ordered PtGe₀.₅Si₀.₅ (P4/mmm, tetragonal) (under 4 GPa pressure) was studied in DFT-PBE, where its lattice parameter a equals 2.998 angstrom, its density equals 13.26 g/cm³, its mean nearest-neighbour distance equals 2.646 angstrom, its shortest Pt nearest-neighbour distance equals 2.560 angstrom and its volume strain ε_V equals -3.041 %.

Within DFT-PBE, a sheet of GaTeCl is found to have a computed bandgap of 2.27 eV.

Within PET-OMat-S (machine-learned potential), AuCu₄Al₅ (C2/m, monoclinic) is found to have an atomic volume of 14.7 A^3/atom.

Within DFT-PBE, NbSiC₂ (P3m1, trigonal) is found to have a lattice parameter a of 3.216 angstrom, a unit-cell parameter c of 5.545 angstrom, a density of 4.847 g/cm³ and a mean nearest-neighbour distance of 1.965 angstrom.

HfPdSi₄ (F222, orthorhombic) (under 20 GPa pressure) was studied in DFT-PBEsol, where its computed bandgap equals 0.00 eV.

Within PBE+U, Tm2PtCrO6 (P21/c) is found to have a lattice parameter a of 5.303 angstrom, a b-axis lattice constant of 5.900 angstrom, a unit-cell parameter c of 8.968 angstrom and a conventional-cell β of 124.1 °.

Ni₂InBi (P4mm, tetragonal) (under 4 GPa pressure) was studied in DFT-PBEsol, where its atomic volume equals 16.7 A^3/atom.

Sr2InNbO6 (P4/mmm) was studied in DFT-r2SCAN, where its density equals 5.782 g/cm³, its mean nearest-neighbour distance equals 2.148 angstrom, its lattice parameter a equals 4.082 angstrom, its unit-cell parameter c equals 8.254 angstrom and its mean bond length between the In site and its 6 nearest neighbours equals 2.096 angstrom.

LaAlSe3 (P63/mmc) was studied in DFT-PBEsol, where its effective mass of electrons equals 0.25 mₑ.

Within DFT-PBE, Ti4Nb3Al9 (P4/mmm) is found to have a N(E) within ~0.4 eV of E_F of 0.626 states/eV per atom.

ordered MoS₁.₇₅Se₀.₂₅ (Cm, monoclinic) (uniaxially strained by +1% along [010]) was studied in PET-MAD-S 1.6+D3(BJ) (machine-learned potential), where its atomic volume equals 18.3 A^3/atom.

Within DFT-PBE, CdZnSnO₄ (Pmc2₁, orthorhombic) (under 4 GPa pressure) is found to have an atomic volume of 12.1 A^3/atom.